clean W(110), surface W atom (bonded to H and 10 W, and to C of the adsorbate; level with the adsorbate-free surface's top heavy atom) beside intact adsorbed Pt(MeCp)Me3, 0.88 nm⁻² coverage
functional: r2SCAN+rVV10
remark: partly dissociated, with a bond stretched by over 18%; at best metastable, as a reacted form is lower
bond length W-H: 2.23 Å
shortest bond length W-W: 2.67 Å
longest bond length W-W: 3.18 Å
bond length W-C (to the adsorbate): 2.36 Å